Calculated properties

Within HSE06, the CrAl8 (001) surface (#139) (thickness t = 7.8 Å) is found to have a computed band gap of 0.00 eV.
MnPtRhPd6 (#8) was studied in PBEsol+DMFT (remark: not the ground state), where its computed band gap equals 0.00 eV.
Mg5RhCu (#12) was studied in PBEsol, where its computed band gap equals 0.00 eV.
RaAg2SiSe4 (#23) was studied in OFR2, where its computed band gap equals 0.67 eV.
Within r²SCAN+SOC, the (11-20) surface of La2RhSe (R-3m) (6.2 Å film) is found to have a computed band gap of 0.00 eV.
Within PBEsol, the IrB3 (11-20) surface (#194) (thickness t = 4.4 Å) is found to have a computed band gap of 0.00 eV.
Within HSE06, Cd2Zn8Se3S5Te2 (C2) is found to have a computed band gap of 1.44 eV.
the Ca2Cu2Ga (010) surface (#15) (thickness t = 11.1 Å) was studied in optB88-vdW, where its computed band gap equals 0.00 eV.